Simulation summary

GaAlO3 [R-3] | r2SCAN | enthalpy of formation -2.7 eV/atom
ZrFe4Zn4Al4 [I4/mmm] | r2SCAN | mass density 6.19 g/cm³ | energy above the convex hull of competing phases 75 meV/atom | E_coh per atom 3.64 eV/atom | electronic density of states at the Fermi level N(EF) 0.43 per eV per atom
SrFe2Se4 [I422] | r2SCAN | volume 26 Å3/atom
spinel LiGaCr4O8 | r2SCAN+U | maximum atomic magnetic moment μ_max 2.39 μB | magnetization 0.00 T | energy by which FM order is favored over the best competing order -38 meV per magnetic atom
TaNF [C2/m] | r2SCAN | mass density 8.69 g/cm³ | energy above the convex hull of competing phases 61 meV/atom | E_coh per atom 6.66 eV/atom
Co2FeO4 (iron cobaltite) [R-3m] | r2SCAN | mass density 5.67 g/cm³ | energy above the convex hull of competing phases 53 meV/atom | E_coh per atom 5.04 eV/atom | electronic density of states at the Fermi level N(EF) 0.51 per eV per atom
Na3RhH4 [I4/mmm] | PBE0 | computed minimum direct band gap 2.15 eV | mass density 3.03 g/cm³
Na2PbI4 [I4/mmm] | HSE06 | computed minimum direct band gap 2.44 eV